DFT results

Q: What does r2SCAN+rVV10 give for the band of the scissor of NH2 bonded to N (one mode per cell) at the reacting site after the step O-MoCl4* + N2H4 → O-MoCl3(NHNH2)* + HCl (earlier: MoCl5 binds at O-H and loses Cl as HCl) on low-cristobalite SiO2(101) (single-silanol coverage: 4.9 nm⁻²) (slab model with a cell area of 1.6 nm²) (remark: not checked against measurements; the product may have lower forms)?
A: The infrared intensity (per cell, field normal to the surface) is 6.6 km/mol.

Q: What does r2SCAN+rVV10 give for the band of the Ge-H stretch of GeH bonded to three Si (one mode per cell) at the reacting site after the step AsH3(g) → AsH2* + H* (at neighbouring atoms of two dimers in one row (bare Ge and bare Ge)) on bare Si(001)-2×1 (slab model with a cell area of 2.4 nm²) (remark: not checked against measurements; the product may have lower forms)?
A: The infrared intensity (per cell, field normal to the surface) is 15 km/mol.